DFT results

compound & case & theory & remark & initial-state O 1s binding-energy shift (relative to its element's mean in the defect-free film) [eV] & initial-state O 1s binding-energy shift (relative to the same atom without the defect) [eV] \\
\hline
indium zinc oxide (amorphous, 1 In per 2 Zn) & O atom (bonded to 4 Zn; 3.47 Å from the defect) at an O vacancy (charge 0; the missing O was bonded to 3 Zn; nearest metals Zn at 1.5 Å, Zn at 1.7 Å, Zn at 1.7 Å, Zn at 2.9 Å and Zn at 3.2 Å) & r2SCAN & not checked against measurements; a learned potential made the glass; with the core hole its sign may differ & -0.14 & -0.04 \\
a-InGaZnO (In:Ga:Zn = 2:1:3) & O atom (neighbours Zn at 1.98 Å (which has 4 O), Zn at 1.98 Å (4 O), Zn at 2.09 Å (4 O), In at 2.10 Å (5 O); 2.54 Å from the defect) at an O vacancy (charge +2; the missing O was bonded to 1 In, 1 Ga and 2 Zn; nearest metals Zn at 2.1 Å, Zn at 2.3 Å, In at 2.4 Å, Ga at 2.4 Å and Zn at 3.3 Å) & r2SCAN & not checked against measurements; a learned potential made the glass; without the cell's charged background, about 0.2 eV higher per unit of positive charge; with the core hole its sign may differ & 0.32 & 1.10 \\
indium gallium oxide (amorphous, 2 In per 1 Ga) & O atom (bonded to 3 In and 1 Ga; 3.50 Å from the defect) at an O vacancy with one H 4.1 Å away (charge -1; as H on metal; the missing O was bonded to 1 In and 2 Ga; the metals nearest to the vacant site are In at 1.6 Å, In at 1.6 Å, In at 2.9 Å, In at 3.2 Å and Ga at 3.5 Å) & r2SCAN & not checked against measurements; a learned potential made the glass; metals trap two of the electrons, and in HSE06 such forms are almost never as stable as charge +1; without the cell's charged background, about 0.2 eV higher per unit of positive charge; with the core hole its sign may differ & 0.36 & -0.29 \\
gallium zinc oxide (amorphous, 5 Ga per 1 Zn) & O atom (bonded to 3 Ga and 1 Zn; to 3 Ga without the defect; 3.78 Å from the defect) at interstitial H (charge -1; as a hydroxyl; nearest metals Ga at 2.4 Å, Ga at 2.6 Å, Ga at 2.7 Å, Zn at 3.0 Å and Ga at 3.2 Å) & r2SCAN & not checked against measurements; a learned potential made the glass; metals trap two of the electrons; without the cell's charged background, about 0.2 eV higher per unit of positive charge; with the core hole its sign may differ & -0.07 & -0.03 \\